Formula	System	Functional	Remark	Result
amorphous 1:2:1 indium-gallium-zinc oxide	Ga atom (neighbours O at 1.84, 1.91 and 1.96 Å; nearest metal Zn at 2.84 Å; 1.71 Å from the defect) with the most spin in its sphere at an O vacancy (charge +1; the missing O was bonded to 1 In and 2 Ga; nearest metals Ga at 1.7 Å, In at 2.7 Å, Ga at 2.9 Å, Ga at 3.0 Å and Zn at 3.1 Å)	DFT (r2SCAN)	a learned potential made the glass; this form is never the stable one in HSE06	Ns↑ − Ns↓ in the atom's PAW sphere 0.182 electrons; p-projected spin density integrated over the atomic PAW sphere 0.133 electrons; d-projected spin population within the atomic PAW sphere -0.002 electrons
amorphous In-Zn oxide (In:Zn = 1:1)	In atom (neighbours O at 2.09, 2.14, 2.14, 2.14 and 2.25 Å; nearest metal In at 2.92 Å; 4.5 Å from the defect) at an O vacancy (charge +1; the missing O was bonded to 3 In; nearest metals In at 1.9 Å, In at 2.1 Å, In at 2.7 Å, Zn at 3.0 Å and Zn at 3.3 Å)	LAK on r2SCAN geometries	a learned potential made the glass; this form is never the stable one in HSE06	Ns↑ − Ns↓ in the atom's PAW sphere -0.001 electrons; p-projected spin density integrated over the atomic PAW sphere -0.001 electrons; d-projected spin population within the atomic PAW sphere 0.000 electrons
low-density a-InGaZnO₄ model with ρ = 4.75 g·cm⁻³	Ga atom (neighbours O at 1.82, 1.82 and 1.88 Å; nearest metal In at 3.14 Å; 1.74 Å from the defect) with the most spin in its sphere at an O vacancy (charge +1; the missing O was bonded to 2 In and 1 Ga; nearest metals Ga at 1.7 Å, In at 2.3 Å, In at 2.3 Å, Ga at 3.3 Å and Zn at 3.3 Å)	LAK on r2SCAN geometries	a learned potential made the glass; this form is never the stable one in HSE06	Ns↑ − Ns↓ in the atom's PAW sphere 0.104 electrons; p-projected spin density integrated over the atomic PAW sphere 0.085 electrons; d-projected spin population within the atomic PAW sphere 0.004 electrons
amorphous oxide of In and Zn in the atomic ratio 1:3	H atom (neighbours Zn at 1.85 Å (which has 4 O), Zn at 1.98 Å (4 O), In at 2.35 Å (5 O); nearest O at 2.22 and 2.36 Å) with the most spin in its sphere at interstitial H (charge 0; as H on metal; nearest metals Zn at 1.8 Å, Zn at 2.0 Å, In at 2.3 Å, In at 3.0 Å and Zn at 3.1 Å)	LAK on r2SCAN geometries	a learned potential made the glass; the structure isn't a minimum in HSE06; this form is never the stable one in HSE06	Ns↑ − Ns↓ in the atom's PAW sphere 0.218 electrons
amorphous Ga-Zn oxide (Ga:Zn = 5:1)	Ga atom (neighbours O at 1.88, 1.92, 2.00, 2.01 and 2.02 Å; nearest metal Ga at 2.85 Å; 4.24 Å from the defect) at an O vacancy (charge +1; the missing O was bonded to 3 Ga; nearest metals Ga at 1.6 Å, Ga at 2.7 Å, Ga at 2.8 Å, Ga at 3.1 Å and Ga at 3.4 Å)	LAK on r2SCAN geometries	a learned potential made the glass; this form is never the stable one in HSE06	Ns↑ − Ns↓ in the atom's PAW sphere 0.004 electrons; p-projected spin density integrated over the atomic PAW sphere 0.003 electrons; d-projected spin population within the atomic PAW sphere 0.001 electrons
amorphous 3:1:2 indium-gallium-zinc oxide	In atom (neighbours O at 2.05, 2.08, 2.08, 2.25 and 2.41 Å; nearest metal Zn at 2.85 Å; 5.02 Å from the defect) at an O vacancy holding one H (charge 0; as H on metal; the missing O was bonded to 2 In, 1 Ga and 1 Zn; nearest metals Zn at 1.9 Å, Ga at 2.0 Å, In at 2.1 Å, In at 2.2 Å and Ga at 3.7 Å)	HSE06 on r2SCAN geometries	a learned potential made the glass; it may ionize in a larger cell; this form is never the stable one in HSE06	Ns↑ − Ns↓ in the atom's PAW sphere 0.003 electrons; p-projected spin density integrated over the atomic PAW sphere 0.000 electrons; d-projected spin population within the atomic PAW sphere 0.000 electrons
amorphous 1:3:6 indium-gallium-zinc oxide	Zn atom (neighbours O at 1.94, 1.98, 2.09, 2.18 and 2.27 Å; nearest metal Ga at 2.94 Å; 7.83 Å from the defect) at an O vacancy holding one H (charge 0; as H on metal; the missing O was bonded to 1 Ga and 3 Zn; nearest metals Ga at 1.8 Å, Zn at 1.9 Å, Zn at 2.2 Å, Zn at 2.7 Å and Zn at 3.3 Å)	LAK on r2SCAN geometries	a learned potential made the glass; this form is never the stable one in HSE06	Ns↑ − Ns↓ in the atom's PAW sphere 0.002 electrons; p-projected spin density integrated over the atomic PAW sphere 0.001 electrons; d-projected spin population within the atomic PAW sphere 0.001 electrons
amorphous oxide of In and Zn in the atomic ratio 2:1	In atom (neighbours O at 2.04, 2.12, 2.18, 2.25, 2.26 and 2.60 Å; nearest metal In at 3.14 Å; 5.74 Å from the defect) at an O vacancy (charge +1; the missing O was bonded to 1 In and 3 Zn; nearest metals Zn at 1.9 Å, Zn at 2.4 Å, In at 2.4 Å, Zn at 2.5 Å and In at 3.3 Å)	DFT (r2SCAN)	a learned potential made the glass; this form is never the stable one in HSE06	Ns↑ − Ns↓ in the atom's PAW sphere 0.002 electrons; p-projected spin density integrated over the atomic PAW sphere 0.001 electrons; d-projected spin population within the atomic PAW sphere 0.001 electrons
amorphous In-Ga-Zn oxide (In:Ga:Zn = 1:3:2)	In atom (neighbours O at 2.10, 2.17, 2.23, 2.25, 2.33 and 2.33 Å; nearest metal Zn at 3.27 Å; 5.01 Å from the defect) at an O vacancy (charge +1; the missing O was bonded to 2 Ga and 1 Zn; nearest metals Ga at 1.7 Å, Ga at 1.7 Å, Zn at 2.6 Å, Ga at 3.3 Å and Zn at 3.5 Å)	HSE06 on r2SCAN geometries	a learned potential made the glass; this form is never the stable one in HSE06	Ns↑ − Ns↓ in the atom's PAW sphere 0.003 electrons; p-projected spin density integrated over the atomic PAW sphere 0.002 electrons; d-projected spin population within the atomic PAW sphere 0.001 electrons
amorphous 5:1:6 indium-gallium-zinc oxide	Zn atom (neighbours O at 1.90, 1.92 and 1.92 Å; nearest metal In at 2.73 Å; 1.96 Å from the defect) at an O vacancy (charge +1; the missing O was bonded to 2 In and 2 Zn; nearest metals Zn at 2.0 Å, In at 2.0 Å, In at 2.1 Å, Zn at 2.2 Å and Zn at 3.1 Å)	DFT (r2SCAN)	a learned potential made the glass; it may ionize in a larger cell; this form is never the stable one in HSE06	Ns↑ − Ns↓ in the atom's PAW sphere 0.035 electrons; p-projected spin density integrated over the atomic PAW sphere 0.047 electrons; d-projected spin population within the atomic PAW sphere 0.010 electrons
amorphous 1:1:2 indium-gallium-zinc oxide	In atom (neighbours O at 2.10, 2.13, 2.15, 2.21 and 2.38 Å; nearest metal Zn at 3.00 Å; 2.2 Å from the defect) at an O vacancy (charge +1; the missing O was bonded to 1 In and 2 Zn; nearest metals Zn at 1.7 Å, Zn at 2.2 Å, In at 2.2 Å, Zn at 2.8 Å and In at 3.2 Å)	DFT (r2SCAN)	a learned potential made the glass; it may ionize in a larger cell; this form is never the stable one in HSE06	Ns↑ − Ns↓ in the atom's PAW sphere 0.023 electrons; p-projected spin density integrated over the atomic PAW sphere 0.015 electrons; d-projected spin population within the atomic PAW sphere 0.006 electrons
amorphous 1:4:1 indium-gallium-zinc oxide	Ga atom (neighbours O at 1.85, 1.89 and 1.89 Å; nearest metal Ga at 2.96 Å; 1.71 Å from the defect) with the most spin in its sphere at an O vacancy (charge +1; the missing O was bonded to 1 In and 2 Ga; nearest metals Ga at 1.7 Å, In at 2.2 Å, Ga at 2.7 Å, In at 3.4 Å and Ga at 3.4 Å)	LAK on r2SCAN geometries	a learned potential made the glass; this form is never the stable one in HSE06	Ns↑ − Ns↓ in the atom's PAW sphere 0.124 electrons; p-projected spin density integrated over the atomic PAW sphere 0.090 electrons; d-projected spin population within the atomic PAW sphere 0.008 electrons
amorphous 10:1:1 indium-gallium-zinc oxide	In atom (neighbours O at 2.12, 2.15, 2.21, 2.27, 2.29 and 2.38 Å; nearest metal In at 3.39 Å; 5.1 Å from the defect) at an O vacancy (charge +1; the missing O was bonded to 2 Ga and 1 Zn; nearest metals Ga at 1.8 Å, Ga at 1.9 Å, Zn at 2.1 Å, Ga at 3.2 Å and In at 3.5 Å)	DFT (r2SCAN)	a learned potential made the glass; it may ionize in a larger cell; this form is never the stable one in HSE06	Ns↑ − Ns↓ in the atom's PAW sphere 0.004 electrons; p-projected spin density integrated over the atomic PAW sphere 0.001 electrons; d-projected spin population within the atomic PAW sphere 0.000 electrons
amorphous In-Ga-Zn oxide (In:Ga:Zn = 5:1:3)	In atom (neighbours O at 2.09, 2.10, 2.15, 2.15 and 2.27 Å; nearest metal Zn at 3.09 Å; 5.23 Å from the defect) at an O vacancy (charge +1; the missing O was bonded to 3 In and 1 Zn; nearest metals Zn at 1.8 Å, In at 2.2 Å, In at 2.3 Å, In at 2.5 Å and In at 3.6 Å)	DFT (r2SCAN)	a learned potential made the glass; it may ionize in a larger cell; this form is never the stable one in HSE06	Ns↑ − Ns↓ in the atom's PAW sphere 0.003 electrons; p-projected spin density integrated over the atomic PAW sphere 0.000 electrons; d-projected spin population within the atomic PAW sphere 0.000 electrons
amorphous Ga2O3	Ga atom (neighbours O at 1.89, 1.90, 2.00, 2.01 and 2.06 Å; nearest metal Ga at 2.96 Å; 2.02 Å from the defect) at an O vacancy (charge +1; the missing O was bonded to 3 Ga; nearest metals Ga at 1.7 Å, Ga at 1.9 Å, Ga at 2.0 Å, Ga at 3.1 Å and Ga at 3.4 Å)	LAK on r2SCAN geometries	a learned potential made the glass; this form is never the stable one in HSE06	Ns↑ − Ns↓ in the atom's PAW sphere 0.005 electrons; p-projected spin density integrated over the atomic PAW sphere 0.005 electrons; d-projected spin population within the atomic PAW sphere 0.005 electrons
amorphous oxide of In and Ga in the atomic ratio 2:1	O atom (neighbours In at 2.12 Å (which has 5 O), In at 2.19 Å (5 O), In at 2.27 Å (5 O), In at 2.45 Å (6 O); 3.26 Å from the defect) at an O vacancy (charge +1; the missing O was bonded to 4 In; nearest metals In at 2.1 Å, In at 2.2 Å, In at 2.3 Å, In at 2.7 Å and Ga at 3.6 Å)	DFT (r2SCAN)	a learned potential made the glass; this form is never the stable one in HSE06	Ns↑ − Ns↓ in the atom's PAW sphere 0.006 electrons; p-projected spin density integrated over the atomic PAW sphere 0.071 electrons
amorphous 2:1:1 indium-gallium-zinc oxide	Zn atom (neighbours O at 1.87, 1.95, 1.97 and 2.12 Å; nearest metal Zn at 2.87 Å; 4.55 Å from the defect) at interstitial H (charge 0; as H on metal; nearest metals In at 1.9 Å, Ga at 2.5 Å, In at 3.0 Å, Zn at 3.2 Å and In at 3.3 Å)	HSE06 on r2SCAN geometries	a learned potential made the glass; the structure isn't a minimum in HSE06; this form is never the stable one in HSE06	Ns↑ − Ns↓ in the atom's PAW sphere -0.001 electrons; p-projected spin density integrated over the atomic PAW sphere 0.001 electrons; d-projected spin population within the atomic PAW sphere 0.005 electrons
amorphous 4:1:1 indium-gallium-zinc oxide	In atom (neighbours O at 2.10, 2.12 and 2.17 Å; nearest metal Zn at 2.98 Å; 1.53 Å from the defect) with the most spin in its sphere at an O vacancy (charge +1; the missing O was bonded to 2 In and 1 Ga; nearest metals In at 1.5 Å, Ga at 2.6 Å, In at 2.7 Å, Zn at 3.2 Å and In at 4.7 Å)	LAK on r2SCAN geometries	a learned potential made the glass; this form is never the stable one in HSE06	Ns↑ − Ns↓ in the atom's PAW sphere 0.207 electrons; p-projected spin density integrated over the atomic PAW sphere 0.108 electrons; d-projected spin population within the atomic PAW sphere -0.011 electrons
amorphous oxide of Ga and Zn in the atomic ratio 1:1	Ga atom (neighbours O at 1.81, 1.84 and 1.85 Å; nearest metal Ga at 3.03 Å; 1.92 Å from the defect) at an O vacancy (charge +1; the missing O was bonded to 2 Ga and 1 Zn; nearest metals Ga at 1.9 Å, Ga at 1.9 Å, Ga at 3.5 Å, Ga at 3.6 Å and Zn at 3.6 Å)	HSE06 on r2SCAN geometries	a learned potential made the glass; the structure isn't a minimum in HSE06; this form is never the stable one in HSE06	Ns↑ − Ns↓ in the atom's PAW sphere 0.030 electrons; p-projected spin density integrated over the atomic PAW sphere 0.053 electrons; d-projected spin population within the atomic PAW sphere 0.014 electrons
amorphous 2:1:2 indium-gallium-zinc oxide	O atom (neighbours Zn at 1.95 Å (which has 4 O), Zn at 2.09 Å (4 O), In at 2.15 Å (5 O), Zn at 2.16 Å (4 O); 2.66 Å from the defect) at interstitial H (charge 0; as H on metal; nearest metals Zn at 1.7 Å, Ga at 3.0 Å, Zn at 3.4 Å, In at 3.4 Å and In at 3.5 Å)	HSE06 on r2SCAN geometries	a learned potential made the glass; the structure isn't a minimum in HSE06; this form is never the stable one in HSE06	Ns↑ − Ns↓ in the atom's PAW sphere 0.006 electrons; p-projected spin density integrated over the atomic PAW sphere 0.091 electrons
amorphous 2:3:1 indium-gallium-zinc oxide	In atom (neighbours O at 2.03, 2.09, 2.11, 2.13 and 2.43 Å; nearest metal Ga at 3.14 Å; 2.42 Å from the defect) at an O vacancy (charge +1; the missing O was bonded to 2 In, 1 Ga and 1 Zn; nearest metals Zn at 1.6 Å, In at 1.9 Å, In at 2.4 Å, Ga at 2.6 Å and Ga at 3.7 Å)	DFT (r2SCAN)	a learned potential made the glass; it may ionize in a larger cell; this form is never the stable one in HSE06	Ns↑ − Ns↓ in the atom's PAW sphere 0.003 electrons; p-projected spin density integrated over the atomic PAW sphere -0.001 electrons; d-projected spin population within the atomic PAW sphere 0.000 electrons
amorphous oxide of In and Ga in the atomic ratio 1:1	In atom (neighbours O at 2.10, 2.19, 2.23, 2.27, 2.31, 2.49 and 2.62 Å; nearest metal Ga at 3.13 Å; 4.01 Å from the defect) at an O vacancy (charge +1; the missing O was bonded to 2 In and 1 Ga; nearest metals Ga at 2.0 Å, In at 2.1 Å, In at 2.2 Å, Ga at 3.7 Å and In at 3.7 Å)	HSE06 on r2SCAN geometries	a learned potential made the glass; this form is never the stable one in HSE06	Ns↑ − Ns↓ in the atom's PAW sphere 0.003 electrons; p-projected spin density integrated over the atomic PAW sphere 0.000 electrons; d-projected spin population within the atomic PAW sphere 0.000 electrons
amorphous oxide of In and Ga in the atomic ratio 1:5	O atom (neighbours Ga at 1.85 Å (which has 4 O), Ga at 1.88 Å (4 O), In at 2.12 Å (6 O); 2.48 Å from the defect) at an O vacancy (charge +1; the missing O was bonded to 1 In and 2 Ga; nearest metals In at 2.0 Å, Ga at 2.0 Å, Ga at 3.1 Å, Ga at 3.1 Å and Ga at 3.5 Å)	HSE06 on r2SCAN geometries	a learned potential made the glass; this form is never the stable one in HSE06	Ns↑ − Ns↓ in the atom's PAW sphere 0.005 electrons; p-projected spin density integrated over the atomic PAW sphere 0.040 electrons
amorphous 3:1:1 indium-gallium-zinc oxide	O atom (neighbours In at 2.12 Å (which has 5 O), In at 2.21 Å (4 O), In at 2.23 Å (6 O), In at 2.24 Å (6 O); 2.43 Å from the defect) at an O vacancy holding one H (charge 0; as H on metal; the missing O was bonded to 2 In, 1 Ga and 1 Zn; nearest metals In at 2.0 Å, In at 2.1 Å, In at 2.5 Å, Zn at 2.6 Å and Ga at 3.2 Å)	LAK on r2SCAN geometries	a learned potential made the glass; this form is never the stable one in HSE06	Ns↑ − Ns↓ in the atom's PAW sphere 0.007 electrons; p-projected spin density integrated over the atomic PAW sphere 0.072 electrons